Computed values

DFT-PBEsol run on N1 Ti1 in Fm-3m, #225, densely packed B-step with triangular microfacets on the Ti termination of the (111) surface, unreconstructed, one layer high, from the vicinal (332) surface with terraces 13.8 Å wide, second lowest-energy edge termination in PBEsol at midway chemical potentials, whose least coordinated atom is Ti with 2 neighbours, with 0.33 fewer N atoms per period than the crystal and its terraces would have finished: drop in ledge energy per repeat length on geometry optimization = 178 meV, number of extra broken bonds per step period relative to the terraces (2.53 Å cutoff) = 2, period along the step edge = 2.98 Å, step height = 2.43 Å